crystal & space group & case & method & remark & result \\
\hline
cleavage of the B–N bond between B(NH$_2$)$_2$ and NHB(NH$_2$)$_2$ by HF$_2$⁻ (aq), cluster model of BN & - & 3 further explicit waters, etchant at 1 mol/L, associative path & r2SCAN-D4/SMD//B3LYP-D4 & this method missed its lab check & reactant-complex free energy at 25 °C, referenced to the free reactants 22.2 kJ mol⁻¹; ΔG$_{TS1}$ relative to the sum of the isolated reactants (B–F bond making, T = 25 °C) 52.7 kJ mol⁻¹; ΔG of the first intermediate (adduct) vs. separated reactants at 25 °C -3.0 kJ mol⁻¹; G$_{rel}$ of intermediate 2 (adduct, 25 °C, reference: reactants at infinite separation) 42.4 kJ mol⁻¹; G(INT3, adduct) − G(separated reactants) at 25 °C 23.5 kJ mol⁻¹; relative Gibbs energy of TS4 (B-N bond breaking, 25 °C, separated reactants set to zero) 39.5 kJ mol⁻¹ \\
gaseous MoCpBr(CO)2 & - & - & ωB97X-D3(BJ) & - & electric dipole magnitude 5.05 D \\
reaction Ni(EtCp)2(g) + 14 O2(g) → Ni(s) + 14 CO2(g) + 9 H2(g) & - & - & ωB97M(2) with measured sublimation enthalpies & the same calculation in ωB97M-V missed its lab check & reaction enthalpy at 298 K -57.44 eV \\
gaseous MoCpCl & - & name: chloro(cyclopentadienyl)molybdenum & binary-encounter-Bethe (BEB) theory on G0W0 levels//ωB97X-D3(BJ) & not checked against measurements & ⟨σ$_{ion}$ v⟩ for Maxwellian electrons at kT_e = 2 eV 1.6e-15 m³/s; ⟨σ$_{ion}$ v⟩ for Maxwellian electrons at kT_e = 3 eV 8.8e-15 m³/s; ⟨σ$_{ion}$ v⟩ for Maxwellian electrons at kT_e = 5 eV 4.3e-14 m³/s; ⟨σ$_{ion}$ v⟩ for Maxwellian electrons at kT_e = 10 eV 1.8e-13 m³/s \\
clean rutile TiO$_2$(110) slab & - & ordered monolayer of the carboxylic acid C12H24O3 (R-COOH → RCOO* + H*, R = 11-hydroxyundecyl, H* on a surface anion), 3.49 molecules per nm², 2 per cell & rev-vdW-DF2 & this kind of calculation missed its lab check; sensitive to the slab's thickness; such changes were mostly too negative & work function shift ΔΦ on coating (vacuum-level step, excluding band bending) -1.02 eV \\
CH$_3$OH* dissociation into CH$_3$* and OH* on Rh(111) with 3.0 preadsorbed PF$_3$ per nm² & - & 1.01 nm² cell & rev-vdW-DF2 & this method missed its lab check on clean surfaces' barriers & energy barrier for the surface reaction from the adsorbed initial state 1.83 eV; reverse activation energy relative to the separately adsorbed products 1.90 eV; transition-state energy referenced to the vapor-phase reactant 1.04 eV; transition-state destabilisation relative to the clean surface, both energies referenced to the gas (positive = less stable) -0.13 eV \\
SiCl$_4$* → SiCl$_3$* + Cl* on the Si-terminated tetragonal MoSi$_2$(112) surface with 8.1 CO/nm² preadsorbed & - & 1.24 nm² cell & harmonic transition-state theory on optB88-vdW//rev-vdW-DF2 & the same calculation in rev-vdW-DF2 missed its lab check on clean surfaces' barriers; the layer has a lower arrangement that the search missed; the surface itself rearranges; counts from the reactant's rearranged layer; the top may be too high, as its layer is in a higher form than the reactant's; may include a further rebuilding of the surface; may be too fast, as any rise to the separated fragments isn't counted & log10 γ (reaction probability per gas-phase collision with the surface, no blocking by the layer, 300 °C) -7.8 \\
clean (10$\bar{1}$0)-oriented GaN surface & - & C atom (bonded to 3 H and C) of intact adsorbed Pt(MeCp)Me3, coverage 1.01 per nm² & r2SCAN ΔSCF on r2SCAN+rVV10 geometries & not checked against measurements; partly dissociated, with a bond stretched by over 18%; at best metastable, as a reacted form is lower & core-level C 1s binding-energy shift (relative to C bonded to 3 H and C in gaseous Pt(MeCp)Me3) -0.71 eV; initial-state part of the C 1s shift (relative to C bonded to 3 H and C in gaseous Pt(MeCp)Me3) 0.55 eV; final-state (screening) part of the C 1s shift (relative to C bonded to 3 H and C in gaseous Pt(MeCp)Me3) -1.26 eV \\
single Ir impurity in phosphosilicate glass at 1 P : 8 Si & - & charge +1, Fermi level at mid-gap, mean over cells' lowest sites & HSE06 on r2SCAN geometries & not checked against measurements; the glass is a bond-switching model & solution energy referenced to the isolated Ir atom -1.74 eV \\
As vacancy in the interfacial region of pseudomorphic Al$_{0.25}$Ga$_{0.75}$As on GaAs(001) & - & 7.8 Å into the Al0.25Ga0.75As from interface 2, at a site bonded to 1 Al + 3 Ga, Fermi level at the VBM of GaAs, against grey As & HISS & one site in one model; not converged with the cell's size; not checked against measurements & ΔH$_f$ (q = -2) 6.71 eV; ΔH$_f$ (q = -3) 8.01 eV \\
Si$_3$H$_8$* on acac-precovered CoSi(100) (mixed Co–Si termination, 2.6 acac ligands/nm²) & - & 1.56 nm² cell, acac: acetylacetonate & rev-vdW-DF2 & an adsorbate has partly split; it may split as it lands & minimum adsorbate–surface Si–Co distance 2.27 Å; minimum adsorbate–surface H–Co distance 1.52 Å; shortest Si(adsorbate)–Si(surface) bond length 2.40 Å; maximum Si-H bond length within the adsorbate 1.91 Å; maximum Si–Si bond distance in the adsorbate 2.67 Å \\
rock-salt MgO with 1 Hf for Mg and 1 Mg vacancy in 16 formula units & - & lowest arrangement found, stress-free, space group I4/mmm, pseudocubic axes a ≤ b ≤ c, single domain at 0 K and fixed strain & r2SCAN+rVV10 with PBEsol's Born charges and ε∞ & not checked against measurements; r2SCAN+rVV10 misses the rise in permittivity seen in real (Be,Mg)O films & effective k value along c over ±1 MV/cm 11.3; ΔP$_c$ at 1 MV/cm 0.91 μC/cm2; stored energy density U under an electric field of 1 MV/cm along c 0.45 J/cm³ \\
homogeneous gas-phase protolytic reaction between Hf(OH)$_3$Cl and H$_2$O producing Hf(OH)$_4$ and HCl & - & - & transition-state theory with Eckart tunneling on PBE0-D3(BJ)//ωB97X-D3(BJ) & the same calculation in ωB97M-V missed its lab check on rates & log₁₀ of the second-order rate constant (cm³ molecule⁻¹ s⁻¹) in the infinite-pressure limit at 100 °C -16.3; log₁₀ of the second-order rate constant (cm³ molecule⁻¹ s⁻¹) in the infinite-pressure limit at 200 °C -15.6; log₁₀ of the second-order rate constant (cm³ molecule⁻¹ s⁻¹) in the infinite-pressure limit at 300 °C -15.2; log₁₀ of the second-order rate constant (cm³ molecule⁻¹ s⁻¹) in the infinite-pressure limit at 400 °C -14.8 \\
Fd-3m Si with [Ti_Si] = 1.5×10²¹ cm⁻³ (3.12% of lattice sites) & - & periodic array of neutral dopants, at the undoped r2SCAN lattice, no spin-orbit coupling & DFT (r2SCAN) & not checked against measurements & average energy of the resonant Ti d level in the conduction band (VBM = 0) 1.50 eV; lower edge of the Ti d level in the conduction band relative to the VBM 0.72 eV; upper edge of the titanium d resonance in the conduction band with respect to the valence-band maximum 2.33 eV; Ti d-level occupancy (level in the CB) 0.0 %; dopant (Ti) contribution to the Ti d level within the conduction band (CB) 60 % \\
amorphous In-Ga-O with In:Ga = 1:1 & - & Ga atom (bonded to 5 O at 1.85 to 2.20 Å), defect-free, quenched sample 6 & r2SCAN with semicore states & such values missed their lab check; a learned potential made the glass & ⁷¹Ga quadrupole coupling C_Q (eQV_zz/h) 23.1 MHz \\
an O vacancy with added H near the interface of Al2O3 on In-terminated InP(001) & - & 0.1 Å into the amorphous Al2O3 from interface 1, the upper cation-terminated (001) face of InP against Al2O3 & DFT (r2SCAN) & one site in one model; the passivant doesn't stay bonded at the defect; a nearby site is lower; a lower state of another sort isn't counted; includes a wider rearrangement of the stack; the same calculation in HSE06 missed its lab check & +3/+1 CTL relative to the InP VBM 0.64 eV \\
OsAl & Pm$\bar{3}$m & free-standing (110) slab, 0.42 nm thick,, 2 atomic layers, 300 K, current along [001] & DFT (r2SCAN) & not checked against measurements & width-normalised ballistic conductance for a chemical potential shift of -0.2 eV 8.62 G₀/nm; width-normalised ballistic conductance for a chemical potential shift of -0.1 eV 8.35 G₀/nm; width-normalised ballistic conductance for a chemical potential shift of +0.1 eV 8.10 G₀/nm; width-normalised ballistic conductance for a chemical potential shift of +0.2 eV 7.61 G₀/nm \\
amorphous Ga-Zn oxide (Ga:Zn = 1:2) & - & Zn atom (neighbours O at 1.93, 2.00 and 2.01 Å; H at 1.59 Å; nearest metal Zn at 2.74 Å; 1.59 Å from the defect) at an O vacancy holding one H (charge -1; as H on metal; the missing O was bonded to 1 Ga and 3 Zn; nearest metals Ga at 1.7 Å, Zn at 1.9 Å, Zn at 2.1 Å, Zn at 2.3 Å and Ga at 3.5 Å) & HSE06 on r2SCAN geometries & such values missed their lab check; a learned potential made the glass; metals trap two of the electrons, and in HSE06 such forms are almost never as stable as charge +1 & ⁶⁷Zn quadrupolar coupling constant C_Q -12.4 MHz; electric-field-gradient (EFG) asymmetry η 0.44 \\
amorphous Ga-Zn-O with Ga:Zn = 1:5 & - & O atom (of a hydroxyl; neighbours Zn at 2.02 Å (which has 4 O), Zn at 2.10 Å (4 O), Zn at 2.10 Å (4 O); H at 0.968 Å; 0.97 Å from the defect) at an O vacancy holding two H (charge +2; as one H on metal and a hydroxyl; the missing O was bonded to 1 Ga and 3 Zn; nearest metals Ga at 1.8 Å, Zn at 1.9 Å, Zn at 2.5 Å, Ga at 3.2 Å and Zn at 3.2 Å) & DFT (r2SCAN) & such values missed their lab check; a learned potential made the glass & C_Q(¹⁷O) -6.77 MHz; electric-field-gradient (EFG) asymmetry η 0.40 \\
Cl_O in a-Ga$_2$O$_3$ & - & at an O site originally bonded to Ga at 1.81 Å, Ga at 1.89 Å, Ga at 1.90 Å & hybrid DFT (HSE06) & a learned potential made the glass; not checked against measurements; one site in one model; one of its charges may have a lower form; the ion has left its site, so it's more like an interstitial near a neutral vacancy; includes a lasting rearrangement of the glass & (-/+) defect level below the bottom of the conduction band 0.21 eV \\
proton sitting on O at a 180° domain wall on (110) of tetragonal PbTiO$_3$ & - & with a and b clamped to SrTiO3, charge +1, defect at (0.5, 0.5, 0) of the non-polar parent's cell, one defect per 91 Å² of wall & r2SCAN+rVV10 & not checked against measurements & DW migration barrier, defect-free, same wall area 0.339 eV \\
rock salt AlN with Li on 8.33% of the cation sites and Si on 16.7% of the cation sites & - & stress-free, one quasi-random Al36Si8Li4N48 cell & DFT (r2SCAN) & not checked against measurements & a 4.019 Å \\
aqueous oxalic acid attack breaking the Mo-O bond of MoO$_2$(OH)-OMoO$_2$OH (MoO$_3$ cluster model) & - & 3 further explicit waters, etchant at 1 mol/L, a path on which the metal first binds the new group & ωB97M-V/SMD//B3LYP-D4 & this method missed its lab check; includes the metal's uptake of water; the metal may hold too few waters; forms with a further bridge, which can be much lower, were left out & electronic energy change on forming the reactant complex from the isolated reactants -66.2 kJ mol⁻¹; TS1 electronic energy relative to the free reactants (Mo-O bond forms) -59.2 kJ mol⁻¹; electronic energy change from the separated reactants to the first intermediate (metal bearing a new group other than water, bond still intact) -88.7 kJ mol⁻¹; electronic energy of IM2 (uncleaved, with a new non-water group attached to the metal) relative to the sum of the isolated reactant energies -121.9 kJ mol⁻¹; electronic energy of the third transition state (Mo–O bond breaking) with respect to the separated reactants -85.6 kJ mol⁻¹; E$_{elec}$(PC) rel. to isolated reactants -87.4 kJ mol⁻¹ \\
ordered Hf$_{0.5}$Zr$_{0.5}$O$_2$ & Pc & H–Ga complex (H$_\text{i}$–Ga$_\text{Hf}$), polar orthorhombic phase, Hf and Zr in alternate (001) planes, charge -1, spin 1/2, about C1 symmetry, nucleus: Ga with 3 O at 1.87 to 1.99 Å and 1 H at 1.90 Å, part of the defect and with the most spin & hybrid DFT (HSE06) & this charge is never the stable one; the isotropic part lacks core polarization & ⁶⁹Ga principal hyperfine coupling constant (smallest in magnitude) 4599 MHz; intermediate-magnitude principal value of the ⁶⁹Ga hyperfine tensor 4603 MHz; gallium-69 hyperfine parameter along the principal axis of strongest coupling 4836 MHz \\
amorphous In-Ga-O with In:Ga = 2:1 & - & In atom (bonded to 5 O; to 6 O without the defect; 2.64 Å from the defect) at an O vacancy (charge 0; the missing O was bonded to 2 In and 1 Ga; nearest metals Ga at 1.6 Å, In at 1.9 Å, In at 2.6 Å, Ga at 3.1 Å and In at 3.6 Å) & LAK on r2SCAN geometries & such values missed their lab check, which had only other elements; a learned potential made the glass & C_Q (e²qQ/h) of ¹¹⁵In 241 MHz \\
hydroxylated ($\bar{1}$11) surface of monoclinic HfO$_2$ with 2.3 terminal and 2.3 bridging OH groups per nm² & - & Cl atom (bonded to Si; accepting an H bond from O) of intact adsorbed SiMeCl3, coverage 0.76 per nm² & PBEsol ΔSCF on r2SCAN+rVV10 geometries & not checked against measurements; at best metastable, as a reacted form is lower & core-level Cl 2p3/2 binding-energy shift (relative to Cl bonded to Si in gaseous SiMeCl3) -2.19 eV \\
the gas-phase dissociation P(OH)(OiPr)2⁺ → P(OiPr)2 + OH⁺ & - & - & ωB97M-V//ωB97X-D3(BJ) & not checked against measurements & E$_{diss}$ at 0 K 9.49 eV \\
surface reaction Ta(CH$_3$O)$_5$(NH$_3$)* → Ta(CH$_3$O)$_5$* + NH$_3$* on the N termination of ε-phase TaN(10$\bar{1}$1) & - & - & RPBE//rev-vdW-DF2 & this method puts whole depositions too far uphill & reaction energy with each species adsorbed separately -1.47 eV \\
a-In–Ga–Zn–O with cation ratio In:Ga:Zn = 1:2:1 & - & O atom (bonded to 1 In, 1 Ga and 2 Zn; 3.84 Å from the defect) at an O vacancy (charge +2; the missing O was bonded to 1 In and 2 Zn; nearest metals Zn at 2.0 Å, In at 2.0 Å, Zn at 2.1 Å, Ga at 3.5 Å and In at 3.7 Å) & DFT (r2SCAN) & such values missed their lab check; a learned potential made the glass; includes a lasting rearrangement of the glass & C_Q(¹⁷O) 1.04 MHz; electric-field-gradient (EFG) asymmetry η 0.77 \\
amorphous In-Ga-Zn oxide (In:Ga:Zn = 2:3:1) & - & Zn atom (neighbours O at 1.90, 1.92, 2.01 and 2.08 Å; nearest metal Ga at 3.01 Å; 2.35 Å from the defect) at an O vacancy (charge +2; the missing O was bonded to 2 In, 1 Ga and 1 Zn; nearest metals In at 2.3 Å, Zn at 2.3 Å, In at 2.9 Å, Ga at 2.9 Å and Ga at 3.4 Å) & DFT (r2SCAN) & not checked against measurements; a learned potential made the glass; without the cell's charged background, about 0.2 eV higher per unit of positive charge; with the core hole its sign may differ & Zn 1s XPS binding energy shift (initial-state approximation) referenced to the mean of all Zn sites in the defect-free film 0.05 eV; initial-state ΔBE(Zn 1s) vs. the same atom without the defect 0.50 eV \\
HF$_2$⁻-mediated Si–Ge bond scission in the SiGe model cluster Si(GeH$_3$)(OH)$_2$-GeH$_3$ in water & - & 6 further explicit waters, etchant at 1 mol/L, associative path & ωB97M-V/SMD//B3LYP-D4 & this method missed its lab check; ωB97M-V's barriers for Ge and SiGe are far above those from measured etch rates & effective activation Gibbs energy at 25 °C (maximum rise above the lowest preceding minimum, reactants included) 49.1 kJ mol⁻¹; log10 of the reaction rate per bond in 1/s from the Eyring equation at 25 °C with 1 M etchant 4.2; log k$_2$ (Eyring, per bond, k$_2$ in M⁻¹ s⁻¹, 25 °C, infinite dilution) 4.2 \\
neutral hydrolysis of the Si-O bond of Si(CH$_2$NH$_2$)(OH)$_2$-OSiH$_3$ in water (cluster model of a low-k film or silane monolayer) & - & 3 further explicit waters, in pure water, associative path & ωB97M-V/C-PCM//B3LYP-D4 & this method missed its lab check & reactant-complex free energy at 25 °C, referenced to the free reactants 2.7 kJ mol⁻¹; Gibbs free energy difference ΔG at 25 °C of transition state 1 (Si-O formation accompanied by H transfer) with respect to the sum of the isolated reactants 52.0 kJ mol⁻¹; free energy of the adduct intermediate relative to the isolated reactants at 25 °C 18.8 kJ mol⁻¹; ΔG‡(TS2) with respect to the separated reactants for Si–O bond scission at 25 °C 47.7 kJ mol⁻¹; Gibbs free energy change from the separated reactants to the product complex at 25 °C 6.6 kJ mol⁻¹ \\